Simulation summary

* 3C-SiC (space group F-43m), defect pair of substitutional N on the C site and a vacancy on the Si sublattice, 3C polytype, charge 0, spin 3/2, about C3v symmetry, nucleus: C with 4 Si at 1.88 to 1.90 Å, 2.91 Å from the atom with the most spin, mean of 3 alike: HSE06 hybrid DFT (remark: a state with opposed spins is lower; not HSE06's ground state) ¹³C isotropic hyperfine parameter a_iso 6.28 MHz, b(¹³C) (where A∥ = a + 2b) 1.62 MHz, site spin magnetisation (Voronoi-cell integration) 0.043 electrons, spin-up minus spin-down s occupation in the atom's PAW sphere 0.003 electrons, l = 1 component of the spin population in the atom's PAW sphere 0.024 electrons